Computed values

PET-OMat-S (machine-learned potential) run on AuKRbAs (P2₁/m, #11) finished: formation energy = -0.51 eV/atom
PET-OMat-S (machine-learned potential) run on Zn₃HgMg₃S₇ (R3m, #160) finished: elastic constant C44 = 19.31 GPa, Poisson's ratio (Hill average) = 0.327, longitudinal speed of sound in a polycrystal = 4.916 km/s, transverse speed of sound in a polycrystal = 2.495 km/s, elastic Debye temperature = 295.5 K